- Cr2O3 (R-3c), +1% biaxial strain in the (0001) plane, other dimensions held: PBEsol magnetic moment per atom 0.00 μ_B/atom
- rhombohedral V2Re3CoGa2 (R3m): MACE-MPA-0 (machine-learned potential) Voigt–Reuss–Hill shear modulus 94.43 GPa, Hill-averaged Young's modulus 253.0 GPa, single-crystal elastic constant C11 404.0 GPa, single-crystal elastic constant C12 202.6 GPa, single-crystal elastic constant C13 182.8 GPa, single-crystal elastic constant C33 424.1 GPa
- TiGe2TaO6 (Fm-3m), at 16 GPa: optB86b-vdW D(E) averaged from about 0.2 eV below to about 0.2 eV above E_F 0.407 states/eV per atom
- In2SeS, sheet, +2.4% uniaxial strain along a shortest lattice vector: PBE (remark: doubtful) E_vac − E_VBM 6.10 eV
- orthorhombic PtNi3 (Pmmm), +2.4% uniaxial strain along [010]: PBEsol first-shell Ni bond distance (max.) 2.656 Å, average strain perpendicular to the loading direction -0.797 %
- tetragonal HfTiO4 (P4/mmm): r2SCAN (remark: doubtful) hole conductivity effective mass (directional harmonic mean) 0.627 mₑ
- tetragonal NaScO2 (I41/amd), at 1.5 GPa: rVV10 calculated lowest direct bandgap 3.525 eV
- rhombohedral GeSi4C5 (R3m): r2SCAN calculated VBM–CBM gap 1.90 eV
- orthorhombic Cd3MnTe4 (Pmm2), +3% biaxial strain in the (001) plane: r2SCAN first-shell Te bond distance (max.) 2.862 Å, (001) out-of-plane strain -4.216 %
- cubic Rb2NaSbCl6 (Fm-3m): optB88-vdW calculated lowest direct bandgap 3.288 eV
- NaGaI4, sheet: PBEsol E_vac − E_VBM 5.99 eV
- PdNi3Si2 (P-3m1): PBE formation energy -0.50 eV/atom
- tetragonal PtCu2 (I4/mmm): LDA (VWN) D(E) averaged from about 0.2 eV below to about 0.2 eV above E_F 0.387 states/eV per atom, mean carrier speed at the Fermi energy 7.628 10⁵ m/s
- tetragonal RbCuMnN2 (P-4m2), at 1.5 GPa: PET-OMat-S (machine-learned potential) cell volume per atom 16.2 A^3/atom
- SnSiO4 (P2): MACE-MPA-0 (machine-learned potential) minimum optical phonon frequency ω_min at the Γ point (imaginary modes negative) -84.13 cm⁻¹
- BiIn2GaSe6 (R3): PET-OMat-S (machine-learned potential) cell volume per atom 26.9 A^3/atom